Calculations on Ag$_{3}$MgY$_{4}$ (space group Im$\bar{3}$m, #229) with PBEsol yield a net magnetic moment of 0.00 μB/atom.
With HSE06, we obtain for Sr3CuVN3 (space group P-3) a formation energy of -0.77 eV/atom.
Calculations on F$_{3}$PbTl (space group R3m, #160) with HSE06 with spin-orbit coupling where it matters, averaged at 300 K yield a mean hole mass in HSE06 of 1.86 mₑ.
Calculations on the (10$\bar{1}$0) As$_{3}$BiCu$_{3}$La$_{3}$ surface (space group R3c, #161) with r²SCAN (remark: may be polar) yield a surface energy of 0.94 J/m2.
Calculations on CdCl$_{2}$PtTe$_{2}$ (space group P$\bar{3}$m1, #164) with HSE06 yield a calculated least direct gap of 1.30 eV.
With r²SCAN, we obtain for Ga$_{2}$GeO$_{5}$ (space group Pnma, #62) a formation energy of -1.95 eV/atom.
Calculations on BiV$_{6}$ (space group P4/nmm, #129) with r²SCAN yield a volume of 16.3 Å³/atom.
Calculations on CdN$_{4}$WZn$_{2}$ (space group Pmn2$_{1}$, #31) with r²SCAN yield a volume of 13.1 Å³/atom.
Calculations on ZnGa2SnN4 (space group I-42m) with G0W0 with the Wannier-Mott model (from r²SCAN) (remark: with the binding by the Wannier-Mott model) yield a calculated optical gap by G0W0 and the Bethe-Salpeter equation of 1.99 eV and an energy of the lowest direct exciton by G0W0 and the Bethe-Salpeter equation of 1.99 eV.
With r²SCAN with the coupling to phonons, we obtain for CdCu$_{5}$Se$_{4}$Sn$_{2}$Te$_{4}$ (space group P$\bar{4}$2m, #111) a Sommerfeld coefficient γ in r2SCAN of 13.35 mJ/(mol K²).
Calculations on AlO$_{3}$W (space group R3c, #161) with r²SCAN+U yield a bulk modulus of 206 GPa.
Calculations on the (101) FePt$_{2}$Sc surface (space group P4/mmm, #123) with r²SCAN yield a surface energy of 1.95 J/m2.
With r²SCAN, we obtain for HfLu$_{2}$S$_{5}$ (space group Cmcm, #63) a net magnetic moment of 0.00 μB/atom.
With strained cells' stresses (r²SCAN), we obtain for ordered ZnIn$_{1.5}$Ga$_{0.5}$O$_{4}$ (space group R$\bar{3}$m, #166) (temperature: 300, bands: hse06, carriers: electrons, doping: 19) a longitudinal modulus, as AMSET was given it of 254 GPa.
Calculations on InO$_{6}$PtTa (space group P4$_{2}$nm, #102) with r²SCAN yield a volume of 11.8 Å³/atom.
With HSE06, we obtain for AlAs$_{4}$CuGeSi (space group I$\bar{4}$, #82) a calculated least direct gap of 1.52 eV, a calculated band gap with spin-orbit coupling of 1.21 eV, a density of 4.70 g/cm³ and an energy above competing phases of 1 meV/atom.
Calculations on the (11$\bar{1}$) ordered CuInTe$_{1.5}$S$_{0.5}$ surface (space group C2, #5) with r²SCAN+rVV10 yield a surface energy of 0.49 J/m2.
With r²SCANh, we obtain for SrGa2As2O (space group Pmn21) a static dielectric constant of 12.5.
Calculations on BO$_{4}$V (space group I4$_{1}$/amd, #141) with HSE06 yield a calculated band gap of 2.39 eV.
Calculations on O$_{4}$SnSr$_{2}$ (space group P4$_{2}$/ncm, #138) with r²SCAN yield a density of 5.70 g/cm³, an energy above competing phases of -11 meV/atom and a cohesive energy of 5.22 eV/atom.
With r²SCAN, we obtain for Ca2HBr2F (space group P-4m2) a calculated least direct gap of 4.81 eV and a calculated band gap with spin-orbit coupling of 4.77 eV.
With r²SCAN, we obtain for B$_{2}$GeN$_{2}$Ti$_{4}$ (space group P$\bar{6}$m2, #187) a bulk modulus of 220 GPa.
With r²SCAN, we obtain for K2Pd2Ge (space group R-3m) a formation energy of -0.30 eV/atom.
Calculations on a Vac$_\text{Ni}^{×}$ center in Ni$_{3}$Si$_{2}$ (space group P2$_{1}$/m, #11) with r²SCAN with the RPA's correction yield an energy of a vacancy of the least electronegative element with the RPA's correction of 0.98 eV.
With Boltzmann equation in r²SCAN+rVV10, we obtain for SSe$_{2}$ (space group P2$_{1}$/c, #14) (temperature: 300) (remark: relaxed again to a volume 9% smaller than its try's) a mean lattice thermal conductivity at 300 K by the Boltzmann equation in r2SCAN of 0.75 W/(m K), a mean width of the phonons, as a share of their frequency, at 300 K by the Boltzmann equation in r2SCAN of 4.20 % and a share of the lattice thermal conductivity that is tunnelling between modes at 300 K by the Boltzmann equation in r2SCAN of 14.08 %.
With r²SCAN, we obtain for K14Mg13ZnH16F26 (space group P-42m) a volume of 12.6 Å³/atom.
Calculations on Ca$_{2}$O$_{16}$Zr$_{7}$ (space group R$\bar{3}$, #148) with r²SCAN yield an electronic permittivity of 4.48, a lowest optical vibration at Γ of 116 cm⁻¹, a highest vibration at Γ, with the longitudinal shift of 785 cm⁻¹ and a mean frequency of the polar vibrations of 251 cm⁻¹.
With phonons at Γ and the response to a field (r²SCAN+rVV10), we obtain for Al$_{2}$Au$_{3}$CuGa$_{2}$Te$_{8}$ (space group P$\bar{4}$, #81) (temperature: 600, bands: hse06, carriers: holes, doping: 19) a static permittivity, as AMSET was given it of 14.8 and a polar phonon's effective energy of 14 meV.
With r²SCAN+rVV10, we obtain for SmInN2 (space group R-3m) (remark: 4f levels left out) a calculated band gap of 1.79 eV.
Calculations on Fe$_{7}$Ga (space group Im$\bar{3}$m, #229) with r²SCAN yield a bulk modulus of 174 GPa.
Calculations on BaNi$_{4}$ (space group P$\bar{3}$, #147) with PBEsol (remark: the magnetic order is undecided) yield a largest atomic moment of 0.66 μB, a magnetisation of 0.25 T, a size of the spin polarisation at Fermi level of 66 % and a lead of parallel spins over the best other order of 0.0 meV per magnetic atom.
Calculations on Cs$_{2}$Al$_{2}$CH$_{2}$Te$_{3}$ (space group P2/c, #13) (temperature: 300) with Boltzmann equation in r²SCAN yield a mean width of the phonons, as a share of their frequency, in r2SCAN at 300 K of 12.8 %.